DFT results

compound & symmetry & case & functional & remark & smallest-magnitude principal value of the ¹⁷O hyperfine tensor [MHz] & ¹⁷O HFC principal value A_ii (second largest in magnitude) [MHz] & ¹⁷O A-tensor eigenvalue of largest magnitude [MHz] & A_iso^core(¹⁷O) [MHz] \\
\hline
alpha-Al2O3 & R-3c & La on Al's site next to interstitial Cu, charge +3, spin 1, about C1 symmetry, nucleus: O with 1 Cu at 1.87 Å, 3 Al at 1.89 to 2.11 Å and 1 La at 2.53 Å, 1.87 Å from the atom with the most spin & HSE06 & - & -1.07 & -1.17 & -53.7 & 14.0 \\
β-Ga2O3 & - & Be–Li complex (Be_Ga–Li_i), charge +1, spin 1/2, on the Ga site with 4 O at a mean 1.84 Å, about Cs symmetry, nucleus: O with 1 Li at 1.97 Å and 2 Ga at 2.07 to 2.08 Å, with the most spin & HSE06 & - & 79.2 & 80.5 & -300 & 108 \\
ordered Hf0.5Zr0.5O2 & Pc & La–Sc complex (La_Hf–Sc_Hf), polar orthorhombic phase, Hf and Zr in alternate (001) planes, charge -1, spin 1/2, about C1 symmetry, nucleus: O with 1 O at 2.08 Å, 1 Zr at 2.09 Å, 1 Sc at 2.10 Å and 1 La at 2.31 Å, with the most spin & HSE06 & this charge is never the stable one & 21.5 & 22.5 & -238 & 74.7 \\
monoclinic HfO2 & P21/c & N on O's site next to Sc on Hf's site, charge -1, spin 1/2, on the O site with 4 Hf at a mean 2.20 Å, about C1 symmetry, nucleus: O with 3 Hf at 2.11 to 2.23 Å and 1 Sc at 2.22 Å, 2.75 Å from the atom with the most spin & HSE06 & this charge is never the stable one & -4.50 & -4.61 & -18.6 & 3.62 \\